Q: What does r²SCAN give for Sr₂SnO₄(1 1 0) in #138 (O-terminated, with Sr beneath, from the bulk band edges)?
A: The ionization energy is 5.03 eV.

Q: What does r²SCAN give for SrAgGa(101̄0) in #187 (Ag-terminated, with Ga beneath)?
A: The work function is 3.97 eV.

Task: estimate the DD-RSH-CAM result for Mo on Si's site in Si2ON2 in Cmc21.
Answer: emission width at 300 K (electron capture at charge +1) 0.81 eV

Task: estimate the r2SCAN with HSE06 band edges result for N on Se's site in Mg2OSe in Pmmn (remark: further charges may be stable).
Answer: emission width at 300 K (electron capture at charge 0) 0.57 eV

Task: estimate the r2SCAN+U result for CaMgMnF₆(101̄1) in #163 (F-terminated, with Mg (out of MgF) and F beneath, from the bulk band edges).
Answer: ionization energy 6.76 eV

Task: estimate the r²SCAN result for the Co–Ni antisite pair in CoNi₇Si₈ in #2 (charge: 0).
Answer: energy to exchange two nearby atoms 0.00 eV

Task: estimate the r²SCAN result for Mg on Zn's site next to a vacancy of In in InGaZnO4 in P2/m (an ordered alloy) (remark: the host may rearrange around Mg_Zn–v_In(0); Mg_Zn–v_In can rearrange into a lower defect).
Answer: metastable transition level above valence band (0/-1) -0.07 eV

Q: What does r2SCAN with HSE06 band edges give for V_Si in MgSiAsP in #9 (remark: further charges may be stable)?
A: The transition level above valence band (+2/+1) is 0.65 eV, the transition level below conduction band (+2/+1) is 1.22 eV, the transition level above valence band (+1/0) is 0.71 eV, the transition level below conduction band (+1/0) is 1.15 eV, the transition level above valence band (0/-2) is 1.75 eV and the transition level below conduction band (0/-2) is 0.11 eV.

Task: estimate the r2SCAN+U result for TiVF₆(1 1 0) in #225 (terminated by 2 F, with TiVF₂ beneath).
Answer: surface energy 0.81 J/m2

Q: What does r²SCAN give for the Ga_Hf–Al_Zr pair in HfZrO₄ in #7 (an ordered alloy) (remark: some electrons of Al_Zr–Ga_Hf(-4) may be the host's own; the host may rearrange around Al_Zr–Ga_Hf(-4))?
A: The transition level above valence band (-2/-4) is 4.65 eV.

Q: What does r²SCAN give for V₆MnGa(1 1 1) in #200 (Ga-terminated, with 3 V beneath and, on the other side, terminated by 3 V, with Mn beneath)?
A: The mean surface energy is 2.81 J/m² and the mean tensile surface stress averaged over directions is 1.6 N/m.

Task: estimate the r²SCAN result for CuCd₂(PO₄)₂(0 0 1) in #2 (O-terminated, with O and Cd beneath).
Answer: empty surface states below conduction bottom 0.12 eV and tensile surface stress averaged over directions 0.7 N/m

Task: estimate the r²SCAN result for KTb₂CuS₄(0 1 1) in #63 (S-terminated, with K and Tb beneath, from the bulk band edges) (remark: 4f levels left out).
Answer: electron affinity 2.96 eV

Q: What does r2SCAN+rVV10 with HSE06 band edges give for V_Te in YCuTe₂ in #156 (site 1b at 1/3 2/3 0.75, in the growth that favours it most) (remark: further charges may be stable)?
A: The formation energy with Fermi level at valence band top (charge +2) is 2.53 eV, the formation energy with Fermi level at valence band top (charge +1) is 2.93 eV and the formation energy with Fermi level at valence band top (charge 0) is 2.96 eV.

Task: estimate the r2SCAN+rVV10 with HSE06 band edges result for S_As in monoclinic SiAs (site 4i at 0.04 0 0.32).
Answer: transition level above valence band (+1/-1) 1.03 eV and transition level below conduction band (+1/-1) 0.49 eV

Q: What does r²SCAN give for LaPtSi₂(0 0 1) in #63 (LaPtSi₂-terminated, with LaPtSi₂ beneath)?
A: The work function is 3.82 eV.

Task: estimate the HSE result for Ba₂SrWO₆(011̄2) in #148 (terminated by 2 O, with SrW beneath, from the bulk band edges).
Answer: electron affinity 1.81 eV

Task: estimate the r²SCAN result for a neutral W vacancy in Ba2WO5 in Pnma (W-rich).
Answer: formation energy 13.58 eV

Task: estimate the r2SCAN with HSE06 band edges result for Cl_O in MgSeO₄ in #63 (site 8f at 0 0.24 0.04).
Answer: transition level above valence band (+1/0) 2.67 eV, transition level below conduction band (+1/0) 2.67 eV, transition level above valence band (0/-1) 3.11 eV and transition level below conduction band (0/-1) 2.23 eV

Task: estimate the r²SCAN result for Sr2Ru3O8 in C2/m.
Answer: formation energy -1.81 eV/atom

Q: What does r²SCAN give for the (100) surface of EuAl2Ge in Pnma (ending in Ge over EuAl)?
A: The outer atoms move out from slab middle (Ge) is -0.02 Å.

Task: estimate the r2SCAN+rVV10 with HSE06 band edges result for P_Si in Ag₂CdSiTe₄ in #121.
Answer: emission width at 300 K (electron capture at charge +1) 0.23 eV

Task: estimate the r2SCAN+rVV10 with HSE06 band edges result for F_Se in Mg₂TeSe in #156.
Answer: transition level above valence band (+1/0) 2.23 eV, transition level below conduction band (+1/0) 0.44 eV, transition level above valence band (0/-1) 2.24 eV and transition level below conduction band (0/-1) 0.43 eV

Q: What does DD-RSH-CAM give for Hfᵢ in Hf₂TiS₆ in #12 (remark: further charges may be stable)?
A: The transition level above valence band (+4/+3) is 1.44 eV, the transition level below conduction band (+4/+3) is 0.08 eV, the transition level above valence band (+3/+2) is 1.47 eV, the transition level below conduction band (+3/+2) is 0.04 eV, the transition level above valence band (+2/+1) is 1.50 eV and the transition level below conduction band (+2/+1) is 0.02 eV.